Calculated properties

Q: What does HSE06+D3 give for AlIn2Se3 (P1) (+2.4% uniaxial strain along [010])?
A: The distance from Al to its farthest first-shell neighbor is 2.694 Å and the average strain perpendicular to the loading direction is -0.589 %.

Task: estimate the HSE06 result for orthorhombic In3AlSbP2As (Ima2, no. 46).
Answer: distance from Al to its farthest first-shell neighbor 2.633 Å

Q: What does HSE06 give for monoclinic InAl5As5Sb (Cm, no. 8) (under uniaxial strain of +0.8% in the [010] direction)?
A: The distance from Al to its farthest first-shell neighbor is 2.649 Å and the average strain perpendicular to the loading direction is -0.197 %.

Q: What does HSE06 give for monoclinic In2Al6AsPSb6 (Cm, no. 8) (-4.5% biaxial strain parallel to (001))?
A: The distance from Al to its farthest first-shell neighbor is 2.660 Å and the out-of-plane strain normal to (001) is 2.540 %.